IrAuSn<sub>4</sub> in P4/mmm | PET-OMat-S (machine-learned potential) | c<sub>44</sub>: 12.57 GPa | VRH Poisson's ratio: 0.405 | longitudinal sound velocity v<sub>l</sub> (polycrystalline): 3.142 km s⁻¹ | polycrystalline shear wave velocity: 1.257 km s⁻¹ | Debye temperature from elastic constants: 147.3 K
Ta<sub>2</sub>NbWC<sub>2</sub> in P3m1 | PET-OMat-S (machine-learned potential) | c<sub>44</sub>: 94.18 GPa | VRH Poisson's ratio: 0.295 | longitudinal sound velocity v<sub>l</sub> (polycrystalline): 5.444 km s⁻¹ | polycrystalline shear wave velocity: 2.935 km s⁻¹ | Debye temperature from elastic constants: 407.8 K
TaNbSn in I4mm | PET-MAD-S 1.6 (machine-learned potential) | c<sub>44</sub>: 76.19 GPa | VRH Poisson's ratio: 0.301 | longitudinal sound velocity v<sub>l</sub> (polycrystalline): 4.762 km s⁻¹ | polycrystalline shear wave velocity: 2.539 km s⁻¹ | Debye temperature from elastic constants: 315.4 K
Cs3Ag3As2 in R-3m | HSE06 hybrid DFT | c<sub>44</sub>: 8.08 GPa | VRH Poisson's ratio: 0.337 | longitudinal sound velocity v<sub>l</sub> (polycrystalline): 2.291 km s⁻¹ | polycrystalline shear wave velocity: 1.137 km s⁻¹ | Debye temperature from elastic constants: 117.0 K
V<sub>5</sub>Cr<sub>4</sub>Ni in P4/mmm | PET-OMat-S (machine-learned potential) | c<sub>44</sub>: 21.07 GPa | VRH Poisson's ratio: 0.402 | longitudinal sound velocity v<sub>l</sub> (polycrystalline): 6.066 km s⁻¹ | polycrystalline shear wave velocity: 2.455 km s⁻¹ | Debye temperature from elastic constants: 358.0 K
Y2Pd5Ge2 in P4/mmm | MACE-MPA-0 (machine-learned potential) | c<sub>44</sub>: 44.16 GPa | maximum phonon frequency at Γ (simulation cell): 222.6 cm⁻¹ | VRH Poisson's ratio: 0.350 | longitudinal sound velocity v<sub>l</sub> (polycrystalline): 4.347 km s⁻¹ | polycrystalline shear wave velocity: 2.089 km s⁻¹ | Debye temperature from elastic constants: 266.3 K
TlMnSbI<sub>6</sub> in P312 | SevenNet-0 (machine-learned potential) | c<sub>44</sub>: 4.27 GPa | VRH Poisson's ratio: 0.354 | longitudinal sound velocity v<sub>l</sub> (polycrystalline): 1.928 km s⁻¹ | polycrystalline shear wave velocity: 0.915 km s⁻¹ | Debye temperature from elastic constants: 86.76 K
Be<sub>4</sub>CdTe<sub>5</sub> in I-4m2 | PET-OMAD-S+D3(BJ) (machine-learned potential) | c<sub>44</sub>: 38.29 GPa | VRH Poisson's ratio: 0.276 | longitudinal sound velocity v<sub>l</sub> (polycrystalline): 4.218 km s⁻¹ | polycrystalline shear wave velocity: 2.346 km s⁻¹ | Debye temperature from elastic constants: 272.2 K
BaPt<sub>4</sub>Si<sub>4</sub> in I4/m | MACE-MPA-0 (machine-learned potential) | c<sub>44</sub>: 50.01 GPa | VRH Poisson's ratio: 0.315 | longitudinal sound velocity v<sub>l</sub> (polycrystalline): 4.630 km s⁻¹ | polycrystalline shear wave velocity: 2.408 km s⁻¹ | Debye temperature from elastic constants: 301.0 K
V<sub>2</sub>IrC in P6<sub>3</sub>/mmc | PET-OMat-S (machine-learned potential) | c<sub>44</sub>: 116.9 GPa | VRH Poisson's ratio: 0.275 | longitudinal sound velocity v<sub>l</sub> (polycrystalline): 6.399 km s⁻¹ | polycrystalline shear wave velocity: 3.565 km s⁻¹ | Debye temperature from elastic constants: 522.0 K
CoPt<sub>4</sub>Zn in P4/mmm | PET-OMat-S (machine-learned potential) | c<sub>44</sub>: 84.61 GPa | VRH Poisson's ratio: 0.333 | longitudinal sound velocity v<sub>l</sub> (polycrystalline): 4.189 km s⁻¹ | polycrystalline shear wave velocity: 2.098 km s⁻¹ | Debye temperature from elastic constants: 287.0 K
WRu<sub>5</sub>Si<sub>4</sub> in P4/mmm | GGA-PBEsol | c<sub>44</sub>: 92.54 GPa | VRH Poisson's ratio: 0.313
Zr4C2SbS in P-6m2 | PET-OMat-S (machine-learned potential) | c<sub>44</sub>: 101.0 GPa | VRH Poisson's ratio: 0.252 | longitudinal sound velocity v<sub>l</sub> (polycrystalline): 6.147 km s⁻¹ | polycrystalline shear wave velocity: 3.539 km s⁻¹ | Debye temperature from elastic constants: 457.1 K
VW<sub>4</sub>Si<sub>3</sub> in I4/mcm | MACE-MPA-0 (machine-learned potential) | c<sub>44</sub>: 91.51 GPa | VRH Poisson's ratio: 0.338 | longitudinal sound velocity v<sub>l</sub> (polycrystalline): 5.819 km s⁻¹ | polycrystalline shear wave velocity: 2.881 km s⁻¹ | Debye temperature from elastic constants: 399.2 K
NiCuAl<sub>3</sub> in R3m | SevenNet-0 (machine-learned potential) | c<sub>44</sub>: 32.75 GPa | VRH Poisson's ratio: 0.387 | longitudinal sound velocity v<sub>l</sub> (polycrystalline): 5.621 km s⁻¹ | polycrystalline shear wave velocity: 2.412 km s⁻¹ | Debye temperature from elastic constants: 337.5 K
Sc<sub>3</sub>Pd<sub>2</sub>Al<sub>3</sub>Ga in P-6 | SevenNet-0 (machine-learned potential) | c<sub>44</sub>: 22.21 GPa | maximum phonon frequency at Γ (simulation cell): 304.0 cm⁻¹ | VRH Poisson's ratio: 0.398 | longitudinal sound velocity v<sub>l</sub> (polycrystalline): 4.962 km s⁻¹ | polycrystalline shear wave velocity: 2.045 km s⁻¹ | Debye temperature from elastic constants: 262.8 K
Nb<sub>4</sub>RhPt<sub>3</sub> in P4/mmm | PET-OMAD-S (machine-learned potential) | c<sub>44</sub>: 134.4 GPa | VRH Poisson's ratio: 0.290 | longitudinal sound velocity v<sub>l</sub> (polycrystalline): 5.106 km s⁻¹ | polycrystalline shear wave velocity: 2.778 km s⁻¹ | Debye temperature from elastic constants: 368.6 K
SrIrNiZn in R3m | SevenNet-0 (machine-learned potential) | c<sub>44</sub>: 17.22 GPa | VRH Poisson's ratio: 0.353 | longitudinal sound velocity v<sub>l</sub> (polycrystalline): 3.690 km s⁻¹ | polycrystalline shear wave velocity: 1.757 km s⁻¹ | Debye temperature from elastic constants: 215.8 K
In4AlSb5 in I-4m2 | GGA-PBEsol | c<sub>44</sub>: 28.28 GPa | VRH Poisson's ratio: 0.288 | H<sub>V</sub> (empirical estimate): 3.293 GPa | longitudinal sound velocity v<sub>l</sub> (polycrystalline): 3.676 km s⁻¹ | polycrystalline shear wave velocity: 2.004 km s⁻¹ | Debye temperature from elastic constants: 206.5 K
MgS in P42/mnm | PET-MAD-S 1.6+D3(BJ) (machine-learned potential) | c<sub>44</sub>: 16.51 GPa | VRH Poisson's ratio: 0.378
MgSc<sub>4</sub>PdCu<sub>2</sub> in R-3m | PET-OMAD-S (machine-learned potential) | c<sub>44</sub>: 24.97 GPa | VRH Poisson's ratio: 0.330 | longitudinal sound velocity v<sub>l</sub> (polycrystalline): 4.966 km s⁻¹ | polycrystalline shear wave velocity: 2.502 km s⁻¹ | Debye temperature from elastic constants: 318.5 K
InGa4As5 in I-4m2 | SevenNet-l3i5 (machine-learned potential) | c<sub>44</sub>: 33.76 GPa | VRH Poisson's ratio: 0.289 | H<sub>V</sub> (empirical estimate): 4.230 GPa | longitudinal sound velocity v<sub>l</sub> (polycrystalline): 4.296 km s⁻¹ | polycrystalline shear wave velocity: 2.340 km s⁻¹ | Debye temperature from elastic constants: 266.0 K
MgSnGe2O6 in R3 | vdW-DF2 | c<sub>44</sub>: 15.78 GPa | VRH Poisson's ratio: 0.222
WPt<sub>4</sub>Cu<sub>3</sub> in I4/mmm | EAM (force field) | c<sub>44</sub>: 88.81 GPa | VRH Poisson's ratio: 0.378 | longitudinal sound velocity v<sub>l</sub> (polycrystalline): 4.001 km s⁻¹ | polycrystalline shear wave velocity: 1.773 km s⁻¹ | Debye temperature from elastic constants: 248.5 K